Calculated properties

SG4 gives Co2NiRhW2 [C2] (+1.6% biaxial strain in the (001) plane) a density of states within about 0.2 eV of the Fermi energy of 1.068 states/eV per atom.
DFT-LDA gives Sc2ZrO [P63/mmc] a density of states within about 0.2 eV of the Fermi energy of 0.717 states/eV per atom.
r2SCAN meta-GGA predicts that Ge2NiPtSc [I-4m2] has a density of states within about 0.2 eV of the Fermi energy of 0.730 states/eV per atom.
DFT-LDA gives Mg4ZrAg5 [P4/mmm] (-0.5% biaxial strain in the (110) plane) a density of states within about 0.2 eV of the Fermi energy of 0.482 states/eV per atom.
GAM predicts that AgAl4Pt2Ru [R-3m] has a density of states within about 0.2 eV of the Fermi energy of 0.186 states/eV per atom.
DFT (PBEsol) gives B4Ni [R-3m] (+1.6% biaxial strain in the (0001) plane) a density of states within about 0.2 eV of the Fermi energy of 0.182 states/eV per atom, an energy relative to the unstrained structure of 4.324 meV per atom and a mean biaxial stress (tension positive) of 6.465 GPa.
WC predicts that MoNi7 [P-6m2] has a density of states within about 0.2 eV of the Fermi energy of 1.185 states/eV per atom.
BEEF-vdW gives Ir4NiRu5 [P4/mmm] a density of states within about 0.2 eV of the Fermi energy of 1.099 states/eV per atom.
BLYP gives ZrTi2N3 [I4/mmm] a density of states within about 0.2 eV of the Fermi energy of 0.422 states/eV per atom.
r2SCAN meta-GGA gives N2TeU2 [I4/mmm] (+3.6% shear strain between [100] and [001]) a density of states within about 0.2 eV of the Fermi energy of 0.510 states/eV per atom, a spin polarisation near the Fermi level of 100 % and a max. atomic spin moment ms of 1.972 μB.
DFT (PBEsol) gives Au2GaRhSc4 [R-3m] (at 4.5 GPa) a density of states within about 0.2 eV of the Fermi energy of 0.643 states/eV per atom.
DFT (PBEsol) gives CIn2O [R-3m] a density of states within about 0.2 eV of the Fermi energy of 0.130 states/eV per atom.